Calculated properties

Sn2As2Te5 in P-3m1, neutral As vacancy by r2SCAN+rVV10 => change in net spin moment caused by a single vacancy 0.00 Bohr magnetons
Ni6GeO8 in Fm-3m, neutral O vacancy by r2SCAN+U => change in net spin moment caused by a single vacancy 0.00 Bohr magnetons
Bi2CaS4 in R-3m, neutral S vacancy by HSE06+D3 => change in net spin moment caused by a single vacancy 0.00 Bohr magnetons
Ag2SiS3 in Cmc21, neutral Ag vacancy by r2SCAN meta-GGA => change in net spin moment caused by a single vacancy 0.00 Bohr magnetons